First-principles data

V2N [P-31m], dissolved Na, rich limits set by the pure elements or spontaneous vacancies, ignoring other compounds by RPBE on r²SCAN geometries (remark: the same calculation in r2SCAN missed its lab check) => equilibrium activation energy Q for diffusion via V vacancies in the V-rich limit, measured from its lowest-energy site 4.74 eV, equilibrium activation energy for diffusion by the V vacancy mechanism, relative to its most stable site (N-rich limit) 3.47 eV
VN [P-6m2, No. 187], Cr solute, chemical potentials bounded by the elemental phases or spontaneous vacancy formation, competing compounds not considered by r²SCAN (remark: this method missed its lab check) => equilibrium activation energy Q for diffusion via V vacancies in the V-rich limit, measured from its lowest-energy site 7.12 eV, equilibrium activation energy for diffusion by the V vacancy mechanism, relative to its most stable site (N-rich limit) 4.41 eV